{"formula": "interface between CuTi and a-HfO2", "xc": "r2SCAN", "remark": "a learned potential made the glass", "Φm,vac (separated metal slab) [eV]": 3.56, "W_sep (unrelaxed) [J/m2]": 3.40}
{"formula": "BaPt on amorphous ZrO2", "xc": "r2SCAN", "remark": "a learned potential made the glass", "Φm,vac (separated metal slab) [eV]": 2.29, "W_sep (unrelaxed) [J/m2]": 1.87}
{"formula": "LaPt on amorphous ZrO2", "xc": "r2SCAN", "remark": "a learned potential made the glass", "Φm,vac (separated metal slab) [eV]": 2.76, "W_sep (unrelaxed) [J/m2]": 3.35}
{"formula": "Pt3Ni on amorphous HfO2", "xc": "r2SCAN", "remark": "a learned potential made the glass", "Φm,vac (separated metal slab) [eV]": 5.16, "W_sep (unrelaxed) [J/m2]": 1.85}
{"formula": "interface between Mg3Ba and a-HfO2", "xc": "r2SCAN", "remark": "a learned potential made the glass", "Φm,vac (separated metal slab) [eV]": 2.49}
{"formula": "interface between LuTi and a-HfO2", "xc": "r2SCAN", "remark": "a learned potential made the glass", "Φm,vac (separated metal slab) [eV]": 3.12, "W_sep (unrelaxed) [J/m2]": 4.28}
{"formula": "interface between BaY and a-ZrO2", "xc": "r2SCAN", "remark": "a learned potential made the glass", "Φm,vac (separated metal slab) [eV]": 2.51}
{"formula": "Sb3Ta on amorphous HfO2", "xc": "r2SCAN", "remark": "a learned potential made the glass", "Φm,vac (separated metal slab) [eV]": 4.45, "W_sep (unrelaxed) [J/m2]": 0.386}
{"formula": "interface between AuCr and a-HfO2", "xc": "r2SCAN", "remark": "a learned potential made the glass", "Φm,vac (separated metal slab) [eV]": 4.29, "W_sep (unrelaxed) [J/m2]": 1.60}
{"formula": "interface between La3Au and a-ZrO2", "xc": "r2SCAN", "remark": "a learned potential made the glass", "Φm,vac (separated metal slab) [eV]": 2.75}
{"formula": "interface between AlIr and a-ZrO2", "xc": "r2SCAN", "remark": "a learned potential made the glass", "Φm,vac (separated metal slab) [eV]": 4.29, "W_sep (unrelaxed) [J/m2]": 2.89}
{"formula": "Y3Ir on amorphous Al2O3", "xc": "r2SCAN", "remark": "a learned potential made the glass", "Φm,vac (separated metal slab) [eV]": 2.87}